DFT results

We ran r2SCAN ΔSCF on r2SCAN+rVV10 geometries on an N atom (bonded to 2 C and Hf, and to Si of the surface) of intact adsorbed Hf(NMe2)4 on a-Si3N4 carrying 4.3 F and 4.3 NH per square nanometre (coverage = 0.86/nm2) (remark: its lab check passed, but had no case like this; one small patch, and a learned potential made the glass; the surface is metastable, as it has a lower form) and found that its N 1s core ionization energy (relative to the vacuum level of the surface with no adsorbate, calibrated using one experimental peak) is 403.80 eV, its EB(N 1s) − EB(substrate N 1s) is 0.99 eV, its initial-state term of ΔEB(N 1s) relative to the substrate line is 0.94 eV and its final-state (screening) contribution to the N 1s binding energy shift from the substrate line is 0.05 eV.

We ran r2SCAN ΔSCF on r2SCAN+rVV10 geometries on an N atom (in C6H19HfN3; bonded to 2 C and Hf) of reacted Hf(NMe2)4 (split into C6H19HfN3 (with H from the slab, on Hf and O) and C2H7N (with H from the slab, with no bond to the surface)) on hydroxylated monoclinic HfO2(-111), with 2.3 terminal OH, 2.3 bridging OH and 2.3 H2O per nm² (coverage 0.76 per nm²) (remark: its lab check passed, but had no case like this; other products may be lower) and found that its N 1s core ionization energy (relative to the vacuum level of the surface with no adsorbate, calibrated using one experimental peak) is 402.43 eV.

We ran HSE06 ΔSCF on r2SCAN+rVV10 geometries on an N atom (bonded to H, N and C; donating an H bond to O) of intact adsorbed benzotriazole on bare anatase TiO2(101) (coverage 0.86 per nm²) (remark: its lab check passed, but had no case like this) and found that its N 1s core ionization energy (relative to the vacuum level of the surface with no adsorbate, calibrated using one experimental peak) is 406.36 eV.

When an N atom (bonded to 2 C and Mo) of intact adsorbed Mo(NtBu)2(NMe2)2 on amorphous SiO2 with 4.1 F atoms/nm² (coverage = 0.69/nm2) is calculated with HSE06 ΔSCF on r2SCAN+rVV10 geometries (remark: its lab check passed, but had no case like this; one small patch, and a learned potential made the glass; the surface is metastable, as it has a lower form), the N 1s core ionization energy (relative to the vacuum level of the surface with no adsorbate, calibrated using one experimental peak) is 403.99 eV.

When an N atom (bonded to 2 C and Hf, and to Ta of the surface; N-C 1.47 Å, N-Hf 2.29 Å, N-surface Ta 2.30 Å; one of 2 alike) of intact adsorbed Hf(NMe2)4 on clean (100) facet of the cubic polymorph of TaN (distorted structure) (coverage = 0.65/nm2) is calculated with r2SCAN ΔSCF on r2SCAN+rVV10 geometries (remark: its lab check passed, but had no case like this; the thin slab distorts; the surface is metastable, as it has a lower form; the slab is probably too thin, so it may be 0.4 eV off; the hole is probably overscreened in this small cell), the N 1s BE (vs. EF, one-point calibration to experiment) is 399.24 eV, the EB(N 1s) − EB(substrate N 1s) is 0.82 eV and the final-state (screening) contribution to the N 1s binding energy shift from the substrate line is 1.30 eV.

We ran PBEsol ΔSCF on r2SCAN+rVV10 geometries on an N atom (in C4H12NSi; bonded to 2 C and Si, and to Ti of the surface) of the adsorbed product of the step SiH2(NEt2)2 → SiH2(NEt2)* + NEt2* on bare, unpassivated (100) TiN (coverage = 0.86/nm2) (remark: its lab check passed, but had no case like this; the program warned about the relaxation's electronic state; the product may have lower forms; the hole is probably overscreened in this small cell) and found that its N 1s BE (vs. EF, one-point calibration to experiment) is 400.00 eV and its EB(N 1s) − EB(substrate N 1s) is 2.57 eV.

When an N atom (bonded to 2 C and Si, and to Si of the surface) of intact adsorbed SiH2(NEt2)2 on clean NiSi(010) surface (indexed in Pnma with b as the shortest axis) (coverage = 0.44/nm2) is calculated with RPBE ΔSCF on r2SCAN+rVV10 geometries (remark: its lab check passed, but had no case like this; the thin slab distorts; the surface is metastable, as it has a lower form), the N 1s BE (vs. EF, one-point calibration to experiment) is 399.64 eV.